Computed values

With AM05, we obtain for MgMn4O6 [P-1] a max. atomic spin moment ms of 4.251 μB.
Calculations on a C substitutional on N (next to 5 Hf and 1 Ti) in tetragonal ordered Hf0.5Ti0.5N [P4/nmm, no. 129] (x_C = 25%) with DFT-r2SCAN yield an a-axis length of 3.140 angstrom, a lattice parameter c of 8.815 angstrom, an average distance from the impurity site to the 6 nearest atoms of 2.235 angstrom and a volume change per atom of 1.879 %.
Calculations on monoclinic SrPbZrTiO6 [Pm, no. 6] with DFT-PBE yield a mean bond length at the Sr site for 8-fold coordination of 2.729 angstrom.
With DFT-PBEsol, we obtain for the neutral Ta vacancy (site 2 of 4) in hexagonal Ta5NbN6 [P-6, no. 174] (36-atom supercell) a mean outward relaxation of the nearest neighbours around the defect of 0.064 angstrom and a maximum change in position of a host atom of 0.093 angstrom.